{"formula": "Al₄P₆S₁₈", "sg": "C2", "xc": "HSE06+D3", "cell volume per atom [Å³/atom]": 19.5}
{"formula": "Ir₄Ca₃Ge₄", "sg": "I-43m", "case": "(211) facet", "xc": "r2SCAN", "surface energy γ [J/m²]": 1.34}